Computed values

## WS2, sheet, two layers, turned 180°, S over S
DFT (LDA) results
electron affinity: 4.08 eV